Computed values

At the HSE06-D3(BJ)//r2SCAN+rVV10 level, the reaction Hf(NEtMe)4 → Hf(NEtMe)3* + NEtMe* (opening one of the surface's Si-O bonds; Hf(NEtMe)4 = tetrakis(ethylmethylamido)hafnium) on amorphous SiO2 with 4.1 Si-CH3 per nm² (1.45 nm² cell) (remark: not checked against measurements; may include the release of crowding strain; one patch of a glass that a learned potential made; the slab may have a lower form) shows a reaction energy to the adsorbed products relative to the separated reactants (annealed surface) of -0.65 eV. According to rev-vdW-DF2//r2SCAN+rVV10, the reaction Ru(tmm)(CO)3 → C7H5O3Ru* + H* (by C-H scission; Ru(tmm)(CO)3 = tricarbonyl(trimethylenemethane)ruthenium) on Cu (111), bare (slab cell with a surface area of 0.88 nm²) (remark: not checked against measurements) has a ΔE_rxn (separated reactants → adsorbed products) of 0.15 eV.